Calculations on YPtZn (No. 189) with r²SCAN yield an absorption of a small sphere in water (400 to 700 nm) of 21 μm²/μm³ and an absorption of a small sphere in water (700 to 1350 nm) of 5.7 μm²/μm³.
Calculations on CaIrGe2 (No. 71) with r²SCAN yield an interband ε2 (0.5 eV) of 54, an interband ε2 (0.75 eV) of 32, an interband ε2 (1 eV) of 26, an interband ε2 (1.25 eV) of 21, an interband ε2 (1.5 eV) of 21 and an interband ε2 (2 eV) of 14.